Crystal & Symmetry & System & Method & Remark & Result \\
\hline
cubic titanium ruthenium germanide (Ti$_{17}$Ru$_{31}$Ge$_{16}$) & I$\bar{4}$3m, cubic & - & DFT (r2SCAN) & - & atomic volume 13.8 Å3/atom \\
cubic intermetallic IrPtZn$_2$ & Fm$\bar{3}$m, cubic & - & DFT (r2SCAN) & - & calculated density 15.65 g/cm3; cohesive energy (E$_{coh}$) 4.35 eV/atom; electronic DOS g(E$_F$) 0.257 per eV per atom \\
trigonal Mg(OH)F & P$\bar{3}$m1, trigonal & - & r2SCAN+rVV10, without spin-orbit coupling, over all directions & - & average electron effective mass 0.54 m₀ \\
trigonal magnesium cadmium titanium oxide (Mg$_6$Cd$_4$Ti$_8$O$_9$) & P$\bar{3}$m1, trigonal & - & DFT (r2SCAN) & - & ΔE$_f$ -1.96 eV/atom \\
monoclinic LiCaCd$_3$InO$_6$ & C2, monoclinic & - & DFT (r2SCAN) & - & ΔE$_f$ -1.80 eV/atom \\
cubic intermetallic NiGa$_2$(211) & Fm$\bar{3}$m, cubic & spin-paired calculation & DFT (r2SCAN) & perhaps lowered by a distortion & surface energy per unit area 1.26 J m-2 \\
triclinic Cd$_2$GeTeSe$_3$ & P1, triclinic & - & r2SCAN+rVV10 & - & calculated bandgap 1.06 eV \\
orthorhombic vanadium cobalt boride (V$_3$Co$_2$B$_4$) & Immm, orthorhombic & (121) facet & DFT (r2SCAN) & - & work function 4.79 eV \\
monoclinic intermetallic FePd$_4$ & C2/m, monoclinic & - & DFT (r2SCAN) & - & atomic volume 14.5 Å3/atom \\
hexagonal aluminum niobium oxide (AlNbO$_3$) & P$\bar{6}$m2, hexagonal & - & DFT (r2SCAN) & - & calculated bandgap 1.44 eV \\
cubic Mg$_{27}$Te$_{17}$Se$_6$S$_4$ & F$\bar{4}$3m, cubic & - & r2SCAN+rVV10 & - & ΔE$_f$ -1.18 eV/atom \\
Ag2BeSnTe4 & I-42m & - & PET-MAD corrected by r2SCAN+rVV10, by classical dynamics & an upper limit & log D$_{tr}$ (or upper bound) for Ag in the ideal lattice at T = 600 K -8.10 log₁₀ of cm²/s \\